First-principles data

According to DFT (r2SCAN), Ge substituting for Al in HfNb2Al2 (P4/mbm) (1 in 12) has an energy of substitution of -0.93 eV. At the MACE-MPA-0 (machine-learned potential) level, the (110) surface of Ta2Nb2CrN5 (I4mm) (8.6 Å film) (remark: not the ground state) shows an E$_{surf}$ of 1.28 J m-2.